When the (10-2) surface of MgCdZn2P4 (P21) is calculated with r²SCAN, the surface energy γ is 0.66 J m⁻².

We ran harmonic phonons in HSE06 (as a correction to r2SCAN's) on Cu₂ZnGeTeS₃ (No. 8) and found that its first moment of the normalized HSE06 phonon DOS is 186 cm^-1, its E_ZPE from HSE06 phonons is 34.6 meV per atom, its lowest phonon frequency at cell-doubling wavevectors (HSE06, negative if imaginary) is 51 cm^-1, its highest HSE06 phonon frequency is 384 cm^-1, its HSE06-calculated mean force constant of the copper sublattice is 60 N/m and its average vibrational frequency of Cu (HSE06) is 114 cm^-1.

When Sc₂GaAl₅ (No. 123) is calculated with r2SCAN+rVV10, the atomic volume is 16.9 Å3/atom.

We ran r2SCAN+D4 on SiTe (Cmc21) and found that its maximum directional lattice thermal conductivity at room temperature from the Boltzmann transport equation with r2SCAN is 14.19 W/(m·K).

When LiBa3Nb2O5(BO3)2F (Imm2) is calculated with r²SCAN, the atomic volume is 13.5 Å3/atom.

When SrO (Fm-3m) is measured, the bulk modulus is 88 GPa (ultrasonics). We ran r²SCAN on rock-salt strontium oxide (No. 225) and found that its bulk modulus B_0 is 94 GPa.

When W₂Re₄CN (No. 187) is calculated with GGA-PBEsol, the modulus of elasticity in shear is 203 GPa and the Young's modulus E is 520 GPa.

We ran G0W0@r2SCAN (with r2SCAN's spin-orbit coupling added) on Zn3GaAsS3 (Pmm2) and found that its theoretical direct bandgap E_g,dir (G0W0 with SOC) is 2.56 eV and its theoretical difference between the direct and fundamental band gaps (G0W0+SOC) is 0.02 eV.

We ran HSE06 on CaTe₂ (No. 205) and found that its theoretical E_g (direct) is 2.64 eV.

When NaBa2Ge2 (P4/mbm) is calculated with r²SCAN (remark: the magnetic order is undecided), the total magnetic moment per atom is 0.07 μB per atom.

When Cd₂SnP₂Se (No. 119) is calculated with r²SCAN, the bulk modulus B_0 is 60 GPa.

When K4MgBi2 (R-3m) (temperature: 300) is calculated with Boltzmann equation in r2SCAN, the r2SCAN direction-averaged lattice thermal conductivity κ_L at room temperature is 0.82 W/(m·K), the lowest principal lattice thermal conductivity at room temperature from the phonon Boltzmann equation with r2SCAN force constants is 0.72 W/(m·K), the r2SCAN Boltzmann-transport lattice thermal conductivity anisotropy (highest/lowest direction) at room temperature is 1.20, the mean phonon Γ/ω at room temperature (r2SCAN BTE) is 4.72 % and the r2SCAN BTE coherent share of κ_lat at room temperature is 9.23 %.

We ran r2SCANh on CdSc₂O₄ (No. 227) and found that its theoretical energy band gap is 4.31 eV.

We ran r²SCAN on lanthanum oxyiodide (No. 129) and found that its ΔE_f is -3.08 eV per atom.

We ran an optimally tuned hybrid on Nd₂NiPdO₅ (No. 76) (remark: 4f levels left out) and found that its theoretical energy band gap is 2.44 eV.

When ScNb₃O₆ (No. 155) is calculated with r²SCAN, the modulus of elasticity in shear is 98 GPa and the Young's modulus E is 249 GPa.